According to RPBE//r2SCAN+rVV10, the reaction Hf* + 2 Ga(CH3)3(g) → [2 Ga in Hf's place, with 2 CH3 adsorbed]* + Hf(CH3)4(g) at a top Hf atom (originally bonded to 5 O) on pristine amorphous HfO$_{2}$ surface (1.19 nm² surface cell) (remark: not checked against measurements; one patch of a glass that a learned potential made; the new atom lies far from the old one's site) has a reaction energy for the conversion step of 2.90 eV.